compound  space group  case  theory  quadrupole coupling eQVzz/h of ¹⁷O [MHz]  net spin on the atom (in its Voronoi cell) [electrons]
m-hafnia  -  C–F defect pair (CO–FO), charge +2, spin 1/2, on the O site with 3 Hf at a mean 2.08 Å and the O site with 3 Hf at a mean 2.08 Å, about C1 symmetry, nucleus: O with 4 Hf at 2.09 to 2.23 Å, 2.68 Å from the atom with the most spin  r²SCAN on HSE06 geometries  -0.90  0.015
alpha-quartz silicon dioxide  No. 154  Si-site Os (OsSi), charge +1, spin 1/2, about C2 symmetry, nucleus: O with 2 Si at 1.60 to 1.63 Å, 3.47 Å from the atom with the most spin, mean of 2 alike  r²SCAN on HSE06 geometries  -5.12  0.001